1. In2GaSb3Se9, sheet: GLLB-SC (remark: doubtful) effective mass of electrons 0.35 m0
2. YInAl$_2$O$_6$ in Cm, no. 8: DFT (PBEsol) effective mass of electrons 0.35 m0
3. Ge$_3$Si$_3$N$_8$ in P$\bar{6}$, no. 174: r2SCAN meta-GGA effective mass of electrons 0.36 m0
4. CdHgZn$_2$S$_4$ in P3m1, no. 156, +1% equibiaxial strain in (0001): PBEsol+D3(BJ) effective mass of electrons 0.12 m0
5. Ga2AlPAs2 in P3m1: DFT (PBEsol) effective mass of electrons 0.08 m0
6. CuBiBr$_2$I$_2$ in P2/m, no. 10, pressurized to 3 GPa: LDA+U effective mass of electrons 0.36 m0
7. Li$_2$HfWO$_6$ in R3, no. 146: DFT (PBE) (remark: doubtful) effective mass of electrons 1.26 m0
8. hexagonal BN, -3% equibiaxial strain in (0001): r2SCAN+rVV10 effective mass of electrons 0.54 m0